With LAK on r2SCAN geometries, we obtain for InGaZnO4 in the R3m structure with 25% Sb occupancy of the Zn positions (dopant density 3.1×10²¹ cm⁻³) (crystal with Ga and Zn in separate layers, periodic array of neutral dopants, at the undoped r2SCAN lattice, site symmetry 1, no spin-orbit coupling) (remark: the same calculation in HSE06 missed its lab check; the host is distorted throughout the cell; another form is close in energy, and other methods may prefer it) a conductivity effective mass along c (pristine host, rigid-band model, same electron density) of 0.960 m_e and a m_opt,⊥c (undoped host, RBA, matched electron concentration) of 0.555 m_e.

With LAK on r2SCAN geometries, we obtain for InGaZnO4 (space group R3m) with 4% Nb substitution on the Ga sublattice (4.9×10²⁰ cm⁻³) (crystal with Ga and Zn in separate layers, periodic array of neutral dopants, at the undoped r2SCAN lattice, site symmetry m, no spin-orbit coupling) (remark: the same calculation in HSE06 missed its lab check) a conductivity effective mass along c (pristine host, rigid-band model, same electron density) of 0.426 m_e and a m_opt,⊥c (undoped host, RBA, matched electron concentration) of 0.412 m_e.